Simulation summary

Ca2GeO4 (calcium orthogermanate) (P-3m1, no. 164) (temperature: 900) was studied in Boltzmann equation in the hybrid HSE06, where its direction-averaged lattice thermal conductivity κ_lat at 900 K from the HSE06 phonon BTE equals 1.64 W/mK, its min. principal κL (900 K, BTE, HSE06) equals 1.27 W/mK, its κL,max/κL,min at 900 K (HSE06, BTE) equals 1.89, its mean ratio of phonon linewidth to phonon frequency at 900 K from the Boltzmann equation with HSE06 force constants equals 7.60 % and its relative weight of the Wigner coherence term in κ_lat at 900 K (BTE with the HSE06 hybrid functional) equals 34.41 %.